crystal  space group  method  Te-site bond length averaged over the 3 nearest neighbours [Å]
ordered BiTeI0.75Cl0.25  Cm  r²SCAN+D3(BJ)  3.032
Sb4Te4I3Cl  Cm  r²SCAN+D3(BJ)  2.976
Pd1 Sn1 Te4  C2/m  r²SCAN+D3(BJ)  2.826
Sr2MnZnO2Te2  Cm  r2SCAN  2.683